1. C on Ga's site with added H near the interface of Al2O3 on cation-terminated In0.5Ga0.5As(001), depth 2.9 Å in In<sub>0.5</sub>Ga<sub>0.5</sub>As from interface 1, upper cation-terminated In<sub>0.5</sub>Ga<sub>0.5</sub>As(001)/Al<sub>2</sub>O<sub>3</sub> interface: HISS (remark: one site in one model; includes a wider rearrangement of the stack; the defect moves or rebonds away from this site; not checked against measurements) E<sub>bind</sub> of H (isolated-atom reference, positive = stable against loss of the atom), same charge 0 with and without the atom 4.00 eV, E<sub>bind</sub> of H (isolated-atom reference, positive = stable against loss of the atom), same charge -1 with and without the atom 2.95 eV, binding energy relative to an isolated H atom (positive if bound) with the Fermi level at the valence band maximum of In<sub>0.5</sub>Ga<sub>0.5</sub>As 3.61 eV, energy released on binding a free H atom with the Fermi level in the middle of the In<sub>0.5</sub>Ga<sub>0.5</sub>As band gap 3.56 eV, H removal energy referenced to the free atom at E<sub>F</sub> = E<sub>v</sub> + E<sub>g</sub> of In<sub>0.5</sub>Ga<sub>0.5</sub>As (positive if bound) 3.98 eV
2. an O vacancy with added H near the interface of Hf0.5Zr0.5O2/SiO2 on Si(001), 0.1 Å into the amorphous Hf0.5Zr0.5O2 from interface 2, the first interface of SiO2 with Hf0.5Zr0.5O2: r²SCAN (remark: one site in one model; not checked against measurements) dissociation energy to release a free H atom with the Fermi level at the CBM of Si (positive if bound) 2.31 eV
3. N_O-H complex near the a-Al<sub>2</sub>O<sub>3</sub>/a-In<sub>3</sub>GaZn<sub>2</sub>O<sub>8</sub> interface, at a depth of 0.1 Å in amorphous In<sub>3</sub>GaZn<sub>2</sub>O<sub>8</sub> from interface 1: HISS (remark: one site in one model; includes a wider rearrangement of the stack; an unsure charge correction; its depth differs with its charge; the passivant doesn't stay bonded at the defect; not checked against measurements) E<sub>bind</sub> of H (isolated-atom reference, positive = stable against loss of the atom), same charge +4 with and without the atom 2.95 eV, E<sub>bind</sub> of H (isolated-atom reference, positive = stable against loss of the atom), same charge +3 with and without the atom 1.79 eV, E<sub>b</sub>(H) at E<sub>F</sub> = midgap of a-In<sub>3</sub>GaZn<sub>2</sub>O<sub>8</sub> (vs. free H atom, E<sub>b</sub> > 0 means bound) 3.72 eV
4. an O vacancy with added H near the interface of Al2O3 on GaN(0001), 1.1 Å into the amorphous Al2O3 from interface 1, the Ga face, (0001), of GaN against Al2O3: HISS (remark: one site in one model; not checked against measurements) E<sub>bind</sub> of H (isolated-atom reference, positive = stable against loss of the atom), same charge 0 with and without the atom 2.28 eV
5. an O vacancy with added H near the interface of amorphous SiO2 on amorphous InGaZnO4, 3.1 Å into the amorphous InGaZnO4 from interface 2: HSE (remark: one site in one model; not checked against measurements) E<sub>bind</sub> of H (isolated-atom reference, positive = stable against loss of the atom), same charge +1 with and without the atom 3.08 eV, binding energy of H relative to a free H atom (positive if bound), Fermi level at the CBM of amorphous InGaZnO<sub>4</sub> 2.72 eV
6. H at an O vacancy near the interface of amorphous Al<sub>2</sub>O<sub>3</sub> with SnO(001), distance from interface 1 into the SnO: 2.7 Å: HISS (remark: one site in one model; includes a wider rearrangement of the stack; the passivant doesn't stay bonded at the defect; not checked against measurements) E<sub>bind</sub> of H (isolated-atom reference, positive = stable against loss of the atom), same charge +2 with and without the atom 1.97 eV
7. N vacancy with added H near the Al<sub>2</sub>SiO<sub>5</sub>/GaN(0001) interface, 1.5 Å deep in GaN, interface 1, Ga-face (0001) GaN/Al<sub>2</sub>SiO<sub>5</sub>: HISS (remark: one site in one model; the defect moves or rebonds away from this site; includes a wider rearrangement of the stack; the passivant doesn't stay bonded at the defect; its depth differs with its charge; not checked against measurements) E<sub>bind</sub> of H (isolated-atom reference, positive = stable against loss of the atom), same charge +3 with and without the atom 0.60 eV, E<sub>bind</sub> of H (isolated-atom reference, positive = stable against loss of the atom), same charge +2 with and without the atom 2.39 eV, binding energy relative to an isolated H atom (positive if bound) with the Fermi level at the valence band maximum of GaN 3.82 eV, energy released on binding a free H atom with the Fermi level in the middle of the GaN band gap 1.79 eV
8. nitrogen dangling bond with two Si neighbours and one Ga neighbour plus an added H atom, near the interface of Si<sub>3</sub>N<sub>4</sub> grown on the polar faces of Al<sub>0.25</sub>Ga<sub>0.75</sub>N, 1.3 Å inside a-Si<sub>3</sub>N<sub>4</sub>, from interface 1, the metal face (0001) of Al<sub>0.25</sub>Ga<sub>0.75</sub>N against Si<sub>3</sub>N<sub>4</sub>: HISS (remark: one site in one model; a lower structure may be missing; not checked against measurements) energy released on binding a free H atom with the Fermi level in the middle of the Al<sub>0.25</sub>Ga<sub>0.75</sub>N band gap 3.94 eV, H removal energy referenced to the free atom at E<sub>F</sub> = E<sub>v</sub> + E<sub>g</sub> of Al<sub>0.25</sub>Ga<sub>0.75</sub>N (positive if bound) 1.64 eV